First-principles data

the reaction Mo(cyclo[C(CHCH3)CHCHCHCH])* → Mo* + cyclo[C(CHCH3)CHCHCHCH]* on Mo(110) was studied in rev-vdW-DF2 (remark: the barrier may be far too high, as the path may not begin at the reactant's lowest pose), where its Mo-C distance in the transition state (breaking bond) equals 2.71 Å, its magnitude of the transition state's imaginary frequency (rigid slab) equals 22 cm-1, its net Bader charge on the adsorbate in the transition state equals -1.12 e and its zero-point correction to the forward barrier equals 0.03 eV. Within rev-vdW-DF2, the reaction MoCp2* → Mo(Cp)* + (Cp)* on Si-terminated Mo3Si(110) is found to have a Mo-C distance in the transition state (breaking bond) of 2.75 Å, a magnitude of the transition state's imaginary frequency (rigid slab) of 48 cm-1, a net Bader charge on the adsorbate in the transition state of -0.13 e and a zero-point correction to the forward barrier of 0.03 eV. the reaction MoH(Cp)* → MoH* + (Cp)* on Si-terminated hexagonal MoSi2(10-11) was studied in rev-vdW-DF2 (remark: the saddle has no imaginary mode on a rigid slab), where its Mo-C distance in the transition state (breaking bond) equals 3.67 Å, its net Bader charge on the adsorbate in the transition state equals -0.87 e and its zero-point correction to the forward barrier equals -0.06 eV. the bond scission of adsorbed Mo(CO)4 that gives Mo(CO)3* and CO* on the Si-terminated (110) surface of Mo5Si3 was studied in rev-vdW-DF2, where its Mo-C distance in the transition state (breaking bond) equals 2.85 Å, its magnitude of the transition state's imaginary frequency (rigid slab) equals 15 cm-1, its net Bader charge on the adsorbate in the transition state equals -1.20 e and its zero-point correction to the forward barrier equals 0.00 eV.